Computed values

| compound | system | theory | remark | Et − Ev (+1/0), a-Si3N4 [eV] | Et − Ev (0/-1), a-Si3N4 [eV] |
|---|---|---|---|---|---|
| Si dangling bond (backed by three N) near the interface of SiO2 on Si3N4 | 6.8 Å into the amorphous Si3N4 from interface 1 | r2SCAN | one site in one model; a metastable level in HSE06; the glass itself may hold the carrier; a nearby site is lower; a lower state of another sort isn't counted; the same calculation in HSE06 missed its lab check | 2.92 | 2.69 |